Calculated properties

Compound	Symmetry	Theory	Result
NbAgK2S4	Fddd, #70	r²SCAN+rVV10	electric field gradient Vzz at K 0.76 ×10²¹ V/m²; (Vxx − Vyy)/Vzz at the K site 0.60; magnitude of CQ(K) 1.10 MHz; maximum potassium nuclear quadrupole resonance (NQR) frequency 0.584 MHz; electric field gradient Vzz at Ag -5.04 ×10²¹ V/m²; (Vxx − Vyy)/Vzz at the Ag site 0.20
GaCrWO6	P42nm	r²SCAN+U	average Bader volume of Ga 6.9 Å3; average Bader volume of Cr 7.7 Å3; average Bader volume of W 8.4 Å3; average Bader volume of O 11.7 Å3
RhLaSb2	P4/nmm, #129	r²SCAN+rVV10	average Bader volume of La 22.4 Å3; average Bader volume of Rh 19.6 Å3; average Bader volume of Sb 29.1 Å3
PtPd2CaB	P4mm, #99	DFT-r2SCAN	ε1 at 633 nm 2.3; imaginary part of the dielectric function at 633 nm 21
CdCu2SiTe2S2	Fmm2, #42	DFT-r2SCAN	electric field gradient Vzz at Si -0.092 ×10²¹ V/m²; (Vxx − Vyy)/Vzz at the Si site 0.33; electric field gradient Vzz at Te 36.9 ×10²¹ V/m²; (Vxx − Vyy)/Vzz at the Te site 0.79; electric field gradient Vzz at S 10.1 ×10²¹ V/m²; (Vxx − Vyy)/Vzz at the S site 0.32
CuSO4·H2O	P-1, #2	r²SCAN+U+rVV10	average Bader volume of Cu 9.3 Å3; average Bader volume of H 1.5 Å3; average Bader volume of S 3.4 Å3; average Bader volume of O 14.0 Å3
Sb3Se4	C2/m, #12	r²SCAN+rVV10	N(EF) with SOC 0.20 per eV per atom
Zn3CuLa	Cmcm, #63	DFT-r2SCAN	bare intraband plasma frequency ħω_p 4.10 eV; minimum Drude plasma frequency over polarization directions 3.62 eV; lowest plasmon energy 12.31 eV; localised surface plasmon Q factor (−ε1/ε2) for 633 nm light 0.59; solar-weighted absorptance of an optically thick sample 31 %; visible transmittance T_vis at a film thickness of 10 nm 30 %
RhMo3Ta4	Pmmm, #47	DFT-r2SCAN	11 component of the elastic stiffness tensor in Voigt notation 395 GPa; 12 component of the elastic stiffness tensor in Voigt notation 171 GPa; 13 component of the elastic stiffness tensor in Voigt notation 170 GPa; 22 component of the elastic stiffness tensor in Voigt notation 365 GPa; 23 component of the elastic stiffness tensor in Voigt notation 200 GPa; 33 component of the elastic stiffness tensor in Voigt notation 365 GPa
AlGaAu2Sr	P4/nmm, #129	DFT-r2SCAN	spectral width of the indefinite-permittivity range 0.00 eV; average interband ε₂ between 800 and 2500 nm 48
Ni2V3N	P4132, #213	DFT-r2SCAN	average Bader volume of V 9.5 Å3; average Bader volume of Ni 13.3 Å3; average Bader volume of N 9.2 Å3
Fe3Mn3Ge2	P-6m2, #187	DFT-r2SCAN	Mn 3d orbital occupancy per atom 5.7; barycentre of the filled part of the Mn 3d band referenced to the Fermi energy -2.86 eV; Fe 3d orbital occupancy per atom 6.8; barycentre of the filled part of the Fe 3d band referenced to the Fermi energy -2.72 eV; Ge 4s orbital occupancy per atom 1.5; barycentre of the filled part of the Ge 4s band referenced to the Fermi energy -9.74 eV